Calculated properties

Crystal & Case & Theory & Remark & Result \\
\hline
bare Ru(0001) & reaction Rh(acac)3 → Rh(acac)2* + acac* (Rh(acac)3 = tris(acetylacetonato)rhodium) at a full inhibitor layer of aniline (bound by aniline → C6H6N* + ½ H2; 1.9 per nm²), 1.57 nm² cell & r²SCAN+rVV10 & - & transition-state Bader charge of the reacting Rh atom 0.70 e \\
clean rhodium (111) surface & reaction MoO2Cl2 → MoOCl2* + O*, A = 0.99 nm² per cell & r²SCAN+rVV10 & r2SCAN+rVV10's magnetism here may be an artefact & transition-state Bader charge of the reacting Rh atom 0.05 e; transition-state Bader charge of the reacting Mo atom 1.79 e; transition-state Bader charge of the reacting O atom -0.80 e \\